Calculated properties

Ga_i point defect near the interface of a-HfO2 on a-InGaZn4O7, 0.1 Å into the amorphous HfO2 from interface 2, bonded to 5 O at charge +3, bonded to 5 O at charge +1 / HSE (remark: one site in one model; one charge is only metastable; this method missed its lab check; includes rebonding) / vertical level above valence band of amorphous InGaZn4O7 (charge +2 to +3) 1.15 eV / relaxation energy after the vertical transition (charge +2 to +3) 2.97 eV / mass-weighted displacement ΔQ between the charge states (+3/+2) 16.0 amu^½ Å